Calculated properties

| compound | space group | method | formation energy [eV/atom] | measured |
|---|---|---|---|---|
| RaAg2GeO4 | I222 | r²SCAN | -1.54 | - |
| Al3Li5B2Te10 | I-42d | B3LYP | -0.71 | - |
| K2Te2 | Pbam | r2SCAN+rVV10 | -0.99 | - |
| In5S7 | C2/m | r²SCAN | -0.67 | - |
| Bi2Se3 | R-3m | HSE06+D3 | -0.42 | formation enthalpy = -0.294 eV/atom (298 K, free-energy function of solid estimated, Knudsen effusion) |
| lanthanum aluminum oxide (LaAlO3) | I4/mcm | r²SCAN | -3.62 | LaAlO3 (perovskite, R-3c): formation enthalpy = -1801.6 kJ/mol (298 K) |
| RuTa2KTe3 | Pm | vdW-DF3-opt2 | -0.50 | - |
| TiGeO4 | P21212 | r2SCAN+rVV10 | -2.60 | - |